Computed values

DD-PBE0 on HSE06 geometries run on 3C-silicon carbide, Cu_Si, 3C polytype, charge +1, spin 1, about C3v symmetry, nucleus: C with 4 Si at 1.88 to 1.89 Å, 4.76 Å from the atom with the most spin, mean of 6 alike finished: isotropic ¹³C hyperfine coupling constant = 5.22 MHz, axial component b of the carbon-13 hyperfine tensor (A∥ = a + 2b) = 2.21 MHz, spin density integrated over the atom's Voronoi cell = 0.038 electrons
DD-PBE0 on HSE06 geometries run on cubic diamond (carbon), Rh_C, charge 0, spin 1/2, about C3v symmetry, nucleus: C with 4 C at 1.48 to 1.55 Å, 4.34 Å from the atom with the most spin, mean of 3 alike finished: isotropic ¹³C hyperfine coupling constant = 11.0 MHz, axial component b of the carbon-13 hyperfine tensor (A∥ = a + 2b) = 1.57 MHz, spin density integrated over the atom's Voronoi cell = 0.017 electrons